Simulation summary

La6AsP3S2 (C2/m, No. 12); r2SCAN+rVV10; lightness (L*) 59; a* (CIELAB colour) -3; CIELAB yellow-blue coordinate b* -2; colour coordinate C* (CIELAB) 4
WMn3Pd12 (P4/mmm, No. 123); DFT-r2SCAN; intraband plasma frequency 2.93 eV; Fermi velocity vF (rms) 3.07 ×10⁵ m/s; figure of merit ρ0λ 20.5 ×10⁻¹⁶ Ω m²; smallest principal plasma frequency 2.37 eV; ħω_p (max) 3.17 eV; ρλ along the most favorable axis 18.3 ×10⁻¹⁶ Ω m²